DFT results

Within TASK, an O vacancy with 2 N in place of 2 O beside it near the interface of Al2O3 on As-terminated In0.5Ga0.5As(001) (1.0 Å deep in a-Al₂O₃ from interface 1 (top As-terminated (001) surface of In₀.₅Ga₀.₅As)) (remark: one site in one model; one charge is only metastable; includes a wider rearrangement of the stack; its depth differs with its charge; the same calculation in HSE06 missed its lab check) is found to have a (0/-1) charge transition level above the VBM of In₀.₅Ga₀.₅As of 2.32 eV.
Within r²SCAN, Cl trapped at a vacancy of Si in CoSi in P213 (Cl next to 7 Co and 3 Si) is found to have a minimum Cl-Co distance of 2.16 angstrom, a minimum Cl-Si distance of 2.73 angstrom and a distance from Cl to the nearest ideal Si lattice site (vacant) of 0.28 angstrom.
The reaction WCl5 → WCl4* + Cl* (dissociative adsorption) on bare monoclinic HfO2(-111) (1.31 nm² cell) was studied in rev-vdW-DF2//r2SCAN+rVV10 (remark: r2SCAN+rVV10 missed its lab check on barriers), where its ΔE‡ (from the adsorbed state) equals 0.42 eV, its saddle-point energy relative to the separated reactants equals -2.74 eV and its reverse barrier height Eb,rev equals 0.53 eV.
the first transition state in the aqueous cleavage of the Si-N bond of Si(NHSiH3)(OH)2-NHSiH3 (a cluster model of silicon nitride) by acid hydrolysis with H3O⁺ (3 further explicit waters, etchant at 1 mol/L, associative path; at this point: Si-O forms) was studied in B3LYP-D4/C-PCM, where its Si–N distance to the leaving group equals 1.904 angstrom and its angle between the incoming and leaving groups at the reaction center equals 179 degrees.
the dissociation of adsorbed SiH₄ into adsorbed SiH₃ and H on the Nb-covered, Si-terminated NbSi₂(101̄2) surface (16.9 Nb nm⁻²) (simulation cell of 1.53 nm² in the surface plane) was studied in harmonic transition-state theory on optB88-vdW//rev-vdW-DF2 (remark: the same calculation in rev-vdW-DF2 missed its lab check on clean surfaces' barriers; the surface itself rearranges; counts from the reactant's rearranged layer; the layer is metastable), where its log₁₀ of the surface reaction probability per collision from the gas phase at 300 °C equals 0.0.
Ta_3 cluster on monolayer MoTe₂ (energetically best mounded or standing shape) was studied in r2SCAN+rVV10, where its d_min(Ta-Ta) in the cluster equals 2.50 angstrom, its minimum distance to surface Te atoms equals 2.65 angstrom, its Σq_Bader over the cluster atoms equals 1.05 e, its ms of the cluster (Hirshfeld, net) equals 0.8 Bohr magnetons and its metal–support adhesion energy of the whole cluster, with the free cluster held in its adsorbed shape (positive if bound) equals 3.32 eV.
The reaction Hf* + 4 F* + 3 Ga(NMe2)3(g) → Hf vacancy + HfF(NMe2)3(g) + 3 GaF(NMe2)2(g) at a top Hf atom (originally bonded to 6 F) on amorphous HfOF2 (1.39 nm² cell) was studied in HSE06-D3(BJ)//r2SCAN+rVV10 (remark: r2SCAN+rVV10 missed its lab check on which materials etch; one site of one small amorphous model), where its net reaction energy per atom removed equals 3.77 eV.
Within GGA-PBEsol, the band of the Mo-O stretch of O bonded to Ga and Mo (mixed with the Ga-O stretch of O bonded to Ga and Mo; bend of OH bonded to two Zn; one mode per cell) at the reacting site before the step O-H* + O-MoO2Cl* → (O)2MoO2* + HCl (earlier: MoO2Cl2 binds at O-H and loses Cl as HCl) on amorphous InGaZnO₄ surface carrying 6.9 × 10¹⁴ OH/cm² (lateral cell size 1.2 nm²) (remark: such values missed their lab check in r2SCAN+rVV10; one small patch, and a learned potential made the glass) is found to have an ω_harm of 824 1/cm.
Al on Zn's site next to interstitial H in zinc-blende ZnS in F-43m (charge 0, atom: S with 1 Al at 2.32 Å and 3 Zn at 2.34 to 2.37 Å, 2.3 Å from the defect) was studied in HSE06 ΔSCF on r2SCAN geometries (remark: such values missed their lab check, which had only other elements), where its S 2p XPS chemical shift relative to the defect-free host equals 0.08 eV.
the reaction Ir(EtCp)(CO)2* + O* → Ir(CO)2* + cyclo[C(CH2CH3)(O)CHCHCHCH]* on Ir(111) precovered with 7.4 O per nm² (simulation cell of 1.61 nm² in the surface plane) was studied in rev-vdW-DF2 (remark: the barrier may be too low, as DFT didn't follow the whole path; DFT didn't follow the whole path), where its dTS(Ir-C), breaking bond equals 2.34 angstrom, its d(C–O) at the transition state for the incipient bond equals 2.01 angstrom, its magnitude of the imaginary frequency at the transition state in the rigid-slab approximation equals 273 1/cm, its net Bader charge on the adsorbate in the activated complex equals -0.62 e and its ΔE_ZPE‡ for the forward reaction equals -0.07 eV.
A Cl atom (in Cl2Si; bonded to Si) of the adsorbed product of the step SiCl3* → SiCl2* + Cl* (earlier: Si2Cl6 dissociates at its bond to SiCl3; SiCl3 = trichlorosilyl) on clean β-Si₃N₄(0001) surface (0.67 nm⁻² coverage) was studied in PBEsol ΔSCF on r2SCAN+rVV10 geometries (remark: its lab check passed, but had no case like this; the surface is metastable, as it has a lower form; the product may have lower forms), where its Cl 2p3/2 binding energy (referenced to the vacuum level of the adsorbate-free surface, calibrated to one measured line) equals 205.34 eV.
Within PBE0-D4//rev-vdW-DF2, solid Sc(C5HMe4)3 (C5HMe4 has SMILES Cc1c(C)c(C)[cH-]c1C) (molecular crystal, space group R-3, 2 formula units per primitive cell, hypothetical packing copied from the Lu analogue) (remark: the same calculation in rev-vdW-DF2 missed its lab check on differences between like compounds) is found to have a static sublimation energy without vibrational contributions of 121.3 kJ mol⁻¹, a molar sublimation enthalpy Δ_subH_m(298 K) of 116.1 kJ mol⁻¹ and a D4 term of the sublimation energy excluding zero-point and thermal effects of 144.2 kJ mol⁻¹.
Within r2SCAN+rVV10, OH adsorbed on α-cristobalite SiO2(101) with 4.9 NH2 per nm² (coverage 0.61 per nm², intact) (remark: the surface is metastable, as it has a lower form; at best metastable, as a reacted form is lower in r2SCAN+rVV10) is found to have a surface deformation energy of 4.02 eV, a deformation energy of the adsorbate of 0.00 eV, an interaction term of the adsorption energy, with adsorbate and surface in their deformed geometries of -4.70 eV, a nonlocal correlation contribution to the adsorption energy (dispersion) of -0.12 eV, a change in zero-point energy upon adsorption of 0.18 eV and a largest harmonic wavenumber of the adsorbed species of 3835 1/cm.
The Hf_Al–Hᵢ complex in corundum (alumina) (total spin moment of 1 μB in the +1 charge state and 0 μB in the 0 charge state) was studied in HSE (remark: one charge is never the lowest (negative U)), where its ΔQ in the one-dimensional configuration coordinate diagram (+1/0) equals 2.22 amu^½ Å and its largest single-atom relaxation between charge states +1 and 0 equals 0.22 angstrom.
Within TASK, a Si vacancy with added 2 H near the interface of nitrided SiO2 on 4H-SiC(11-20) (d = 2.2 Å into 4H-SiC from interface 1) (remark: one site in one model; one charge is only metastable; the passivant doesn't stay bonded at the defect; the defect moves or rebonds away from this site; includes a wider rearrangement of the stack; its rebonding leaves an atom further out short of a bond; its depth differs with its charge; the same calculation in HSE06 missed its lab check) is found to have a thermodynamic charge-state transition energy (+4/+2) measured from the valence band top of 4H-SiC of -0.79 eV and a thermodynamic charge-state transition energy (+3/+2) measured from the valence band top of 4H-SiC of -1.96 eV.
Within HISS, Mg on Si's site in 3C-SiC in F-43m (net spin 3 μB at charge +1 and 2 μB at charge 0) (remark: this method missed its lab check) is found to have a (1+/0) thermodynamic transition level above the valence band edge of 0.68 eV and a (1+/0) thermodynamic transition level below the conduction band edge of 2.07 eV.
GeH4 adsorbed on Si(100)-(2×1), with one NH2 and one H on each dimer, and every NH2 on the same side of the row (coverage 0.85 per nm², intact) was studied in r2SCAN+rVV10 (remark: not checked against measurements), where its adsorption energy (negative if bound) equals -0.19 eV.
Within r²SCAN, Ge_Hf in hafnium nitride (HfN) in Fm3̄m (rich limits from the elemental reference phases or the onset of spontaneous vacancy formation, neglecting secondary compound phases) (remark: not checked against measurements) is found to have a solution energy of Ge under Hf-rich conditions, relative to bulk Ge of 5.10 eV and a solution energy of Ge under N-rich conditions, relative to bulk Ge of 4.21 eV.
Within harmonic transition-state theory on optB88-vdW//rev-vdW-DF2, the reaction Al(EtCp)I* → AlI* + (EtCp)* on Al-terminated Ni2Al3(10-11) (remark: the same calculation in rev-vdW-DF2 missed its lab check on barriers; no saddle, as the path falls straight to the products) is found to have a log10(kf/s⁻¹) at 200 °C of 10.6, a log10(kf/s⁻¹) at 300 °C of 11.0, a log10(kf/s⁻¹) at 400 °C of 11.3 and a common logarithm of the rate constant of the back reaction in s⁻¹ per site, at 300 °C and unit coverages of 6.4.
CH3 adsorbed on Al-terminated Al3Ta(110) precovered with 5.7 I per nm² (1.4 nm² cell) was studied in rev-vdW-DF2 (remark: the layer rearranges into a higher form than its reference, and a lower one may exist), where its nearest-neighbour C_ads–Al_surf distance equals 2.00 angstrom and its adsorbate C–H bond length equals 1.10 angstrom.
Within HSE, interstitial Ag in FeSi-type RuSi in P213 (remark: a lower state may be missing; the guest may have taken a host atom's site; this method missed its lab check) is found to have a most positive thermodynamically stable charge state of 1 e.
C on O's site next to N on O's site in HfZrO4 in Pc (polar orthorhombic phase, Hf and Zr in alternate (001) planes, charge 0, spin 1/2, on the O site with 2 Hf and 2 Zr at a mean 2.19 Å and the O site with 2 Hf and 2 Zr at a mean 2.19 Å, about C1 symmetry, nucleus: Hf with 6 O at 2.07 to 2.22 Å and 1 C at 2.38 Å, 2.38 Å from the atom with the most spin) was studied in PBEsol on HSE06 geometries, where its site spin magnetisation (Voronoi-cell integration) equals 0.061 electrons.
Within PBE0-D3(BJ)/SMD//B3LYP-D4, the breaking of the Si-N bond of the SiN_x model cluster Si(NHSiH₃)₂F-NHSiH₃ by the H₃PO₄/H₃O⁺ pair in water (explicit solvation by 3 extra waters, 1 molar etchant in preassociated form, associative channel) (remark: this method missed its lab check; the change with temperature is unreliable; ωB97M-V's Si-N barriers are far below those from measured etch rates) is found to have a log10 of the reaction rate per bond in 1/s from the Eyring equation at 80 °C with the preassociated etchant complex at 1 M of 6.7 and a log10 of the reaction rate per bond in 1/s from the Eyring equation at 160 °C with the preassociated etchant complex at 1 M of 6.0.
W_Ni in dinickel silicide (Ni₂Si) in Pnma (most favorable crystallographically distinct site, rich conditions limited only by the pure elements or spontaneous vacancies, no other intermetallics or compounds included) was studied in r²SCAN (remark: not checked against measurements), where its solution energy of W under Ni-rich conditions, relative to bulk W equals 1.55 eV and its solution energy of W under Si-rich conditions, relative to bulk W equals 0.76 eV.
Within rev-vdW-DF2, the reaction chd* → cyclo[CH2CHCHCHCHCH]* + H* on Si/Ti-terminated Ti5Si3(0001) (chd: 1,3-cyclohexadiene) (remark: not checked against measurements; the program warned about an electronic state) is found to have a reaction energy with each species adsorbed separately of -0.99 eV.
An O atom (neighbours Ga at 1.79 Å (which has 4 O), Zn at 1.89 Å (3 O), Zn at 1.97 Å (4 O); 3.08 Å from the defect) at an O vacancy holding one H (charge 0; as H on metal; the missing O was bonded to 4 Zn; nearest metals Zn at 1.9 Å, Zn at 2.0 Å, Zn at 2.1 Å, Zn at 2.4 Å and Zn at 3.6 Å) in a-GaZnO (Ga:Zn = 1:5) was studied in LAK on r2SCAN geometries (remark: not checked against measurements; a learned potential made the glass; this form is never the stable one in HSE06), where its ¹⁷O Fermi contact term equals -41.7 MHz, its ¹⁷O HFC tensor principal value of least magnitude equals -31.7 MHz, its ¹⁷O hyperfine tensor eigenvalue of second-largest magnitude equals -31.9 MHz and its largest-magnitude principal value of the ¹⁷O hyperfine tensor equals -61.5 MHz.
Within r²SCAN, Gd_Ce in cubic ceria is found to have a dNN(Gd–O) at q = +2 of 2.22 angstrom and a Gd off-site displacement, q = +2 of 0.35 angstrom.
the reaction ScBr* → Sc* + Br* on Sc/Si-terminated ScSi(010) (axes c < a < b) was studied in harmonic transition-state theory on optB88-vdW//rev-vdW-DF2 (remark: the same calculation in rev-vdW-DF2 missed its lab check on barriers), where its log10(kf/s⁻¹) at 200 °C equals 6.4, its log10(kf/s⁻¹) at 300 °C equals 7.5, its log10(kf/s⁻¹) at 400 °C equals 8.2 and its common logarithm of the rate constant of the back reaction in s⁻¹ per site, at 300 °C and unit coverages equals 11.5.
Within r2SCAN+rVV10, Hf₀.₅Zr₀.₅O₂ + 6.25 at.% Ba + 12.5 at.% Nb (cation basis), orthorhombic Pbca, antipolar (unstressed, disorder represented by a single Hf₁₃Zr₁₃Nb₄Ba₂O₆₄ quasirandom cell) is found to have an effective number of nearest neighbors of Nb of 6.2, an average bond length of Nb of 2.034 angstrom, an effective number of nearest neighbors of Hf of 6.7, an average bond length of Hf of 2.137 angstrom, an effective number of nearest neighbors of Zr of 6.7 and an average bond length of Zr of 2.150 angstrom.
Within ωB97X-D3(BJ), the gas-phase ligand exchange Ni(acac)2 + SiH(CH3)3 → NiH(acac) + Si(CH3)3(OC(CH3)(CHC(CH3)(O))) (acac: acetylacetonate) (remark: a ground state's spin is unsure) is found to have a ΔS‡(298 K, 1 bar) from separated reactants on the triplet surface of -195.7 J/(mol K) and a ΔZPE‡ relative to separated reactants (triplet path) of 3.6 kJ mol⁻¹.
a Si dangling bond (backed by two Si and one O) with added S near the interface of HfO2/SiO2 on Si(001) (0.5 Å into the Si from interface 4, the lower (001) face of Si against SiO2) was studied in HSE (remark: one site in one model; shallow levels aren't counted; a lower structure may be missing; the passivant also bonds to other atoms; its rebonding leaves an atom further out short of a bond; its depth differs with its charge), where its q(EF = E_VBM), Si equals 1 e and its stable charge state with the Fermi level at the conduction band minimum of Si equals -1 e.
Within r²SCAN, a freestanding 3.11-nm-thick (0001)-oriented thin film of Pt₂Al₃ in P3̄m1 (conduction along [112̄0] at 300 K, partitioned by atomic-sphere projection weights, slab of 30 atomic layers cleaved to leave Al 0.97 Å above the underlying Pt plane on each face) is found to have a G_surf/G_total (ballistic, surface states having over 75% of their weight within 5 Å of the surface) of 0.0 %.